Computed values

Nb2Ru5ZnB2 (P4/mbm) by r2SCAN meta-GGA => abs. cross section per particle volume (small sphere in water, 400–700 nm) 8.4 μm²/μm³, abs. cross section per particle volume (small sphere in water, 700–1350 nm) 3.6 μm²/μm³
FeCo5 (C2/m) by r2SCAN meta-GGA => shortest Co–Co bond length 2.48 Å, nearest-neighbour Fe–Co distance 2.49 Å